First-principles data

Task: estimate the DFT-r2SCAN result for Ca5Ti2N10 in I4/mmm.
Answer: average volume per atom 13.5 Å³ per atom

Q: What does DFT-HSE06 give for Rb₂CuP in #63?
A: The calculated bandgap is 1.84 eV.